rMS-RPBEl predicts that a (110)-oriented film of calcium triphosphide (approximately 11 Å thick) has a work function of 3.8 eV.
r2SCAN+rVV10 predicts that the (110) surface of TaNi2Al (Fm-3m) (8.4 Å film) has a surface energy of 2.5 J/m2.